Computed values

1. FeMo3S4 [P-1]: r²SCAN site magnetic moment (max.) 3.28 μ_B, saturation magnetisation μ_0M_s 0.00 T, energy of the lowest non-ferromagnetic order relative to the ferromagnetic state -23 meV per magnetic atom
2. NbOCl2 [C2]: vdW-DF2 magnetization M 0.0 Bohr magnetons per atom